DFT results

- InGaZnO4 in the amorphous phase, Zn atom (bonded to 4 O; 2.83 Å from the defect) at an O vacancy (charge 0; the missing O was bonded to 1 In and 3 Zn; nearest metals Zn at 1.6 Å, In at 1.7 Å, Zn at 1.8 Å, Zn at 2.8 Å and Zn at 3.3 Å): r2SCAN meta-GGA (remark: such values missed their lab check; a learned potential made the glass; includes a lasting rearrangement of the glass) ⁶⁷Zn quadrupole coupling constant (C_Q) -17.6 MHz, EFG tensor asymmetry 0.68
- 4H-Ag (P6_3/mmc, #194): PBEsol + Boltzmann transport with electron-phonon scattering (remark: the same calculation in r2SCAN missed its lab check on Hall coefficients for a constant mean free path) initial slope dρ_H/dB of the ordinary Hall resistivity for B ∥ a at 295 K (negative if electron-like) -0.933 ×10⁻¹⁰ m³/C, low-field ordinary Hall coeff. (295 K, B ∥ c, n-type negative) -0.579 ×10⁻¹⁰ m³/C, low-field ordinary Hall constant at 295 K, averaged over field directions (positive if hole-like) -0.815 ×10⁻¹⁰ m³/C, phonon-limited μH at 295 K (from directional averages) 45 cm² V⁻¹ s⁻¹
- the gas-phase reaction [ZnMe(vinyl)]2 → 2 ZnMe(vinyl): CCSD(T)//PBE0-D3(BJ) (remark: not checked against measurements; the dimer is a loose pair) dissociation enthalpy at 298 K 37.4 kJ mol⁻¹
- clean molybdenum (110) surface, reaction C2H5S* + H2 → EtSH + H* at a full inhibitor layer of ethanethiol (bound by EtSH → C2H5S* + ½ H2; 5.9 per nm²), 1.54 nm² cell: RPBE//r²SCAN+rVV10 (remark: r2SCAN+rVV10 missed its lab check on layers' densities and losses; a higher saddle may lie on the way; an unconfirmed saddle) TS energy relative to separated reactants 1.13 eV, largest local barrier along the path, from an on-path minimum 1.47 eV
- AlOs (Pm-3m, #221), Al interstitial (Al_i), Al-Al dumbbell on Al's site, oriented about ⟨110⟩: RPBE + dilute-defect thermodynamics (remark: not checked against measurements; uses lower magnetic states in which it wasn't relaxed) Arrhenius formation energy at 300 °C at exact stoichiometry 5.52 eV, apparent activation energy of defect formation at 300 °C for a 0.2 at.% Al excess 5.00 eV, apparent activation energy of defect formation at 300 °C for a 0.2 at.% Os excess 6.03 eV
- monoclinic ZrO2 (P2_1/c, #14), N-for-O substitution (N_O), threefold O site, charge -1, no free-carrier scattering, 1e20 defects/cm³, averaged over directions: HSE06 (partly with r²SCAN force constants) + T-matrix and Boltzmann transport (remark: the same calculation in r2SCAN missed its lab check on dopants that give free carriers; the defect's scattering is probably a little low; the host's anharmonic force constants fit less well than usual) κL (300 K, boundary MFP 20 nm) 5.02 W m-1 K-1, κL (300 K, boundary MFP 100 nm) 7.47 W m-1 K-1, κL (300 K, boundary MFP 1000 nm) 9.95 W m-1 K-1
- intermediate in the aqueous oxidation of the Si-Si bond of Si(OH)-Si under the dimer of a nine-atom cage cut from Si(100) and capped with H (a cluster model of silicon) by H2O2, 3 further explicit waters, etchant at 1 mol/L, multistep oxidation; at this point: adduct: ωB97M-V/SMD//B3LYP-D4 Wiberg bond order (WBO) of the silicon–silicon bond to the leaving group 0.89, net atomic charge of the silicon centre from intrinsic atomic orbitals 0.73 e, partial charge on the leaving silicon from intrinsic atomic orbital analysis 0.16 e
- a-Ga-Zn-O (cation ratio Ga:Zn = 5:1), O atom (bonded to 3 Ga at 1.91 to 2.00 Å), defect-free, quenched sample 1: LAK on r²SCAN geometries (remark: such values missed their lab check; a learned potential made the glass) ¹⁷O quadrupole coupling constant (C_Q) 3.07 MHz
- BN (F-43m, #216), (111) coherent twin boundary, a rotation twin, under 3% compressive strain along the plane's normal, counting the work against that constant stress, repeated every 34 Å: HSE06 on r²SCAN geometries (remark: not checked against measurements; a shift away from the gap comes only from the repetition) computed band-gap shrinkage -0.068 eV, valence band edge shift with respect to the perfect crystal -0.008 eV, ΔEc relative to the perfect crystal (positive = higher in energy) 0.060 eV
- Cr-substituted polar orthorhombic ZrO2 with Cr on 12.5% of cation sites and 3.12% of the O sites vacant to compensate it, stress-free, one quasi-random Zr28Cr4O62 cell: HSE06 hybrid DFT mean static dielectric constant at fixed strain 24.4, static dielectric tensor component ε11 at fixed strain, with 1 along the long axis a 21.5, b-axis static k value at fixed strain 24.7, static k value along the polar c axis at fixed strain 27.0
- gas-phase ion-pair formation e⁻ + CoCp → Co⁺ + Cp⁻ + e⁻: r²SCAN-D4//ωB97X-D3(BJ) (remark: not checked against measurements) 0 K thermochemical limit for the reaction 9.16 eV
- atomic O adsorbed on Si-terminated MnP-type RhSi(011) (axes b < a < c): optB88-vdW//rev-vdW-DF2 (remark: the same calculation in rev-vdW-DF2 missed its lab check) ΔE_form (ref. H2O(g) and H2(g)) 0.01 eV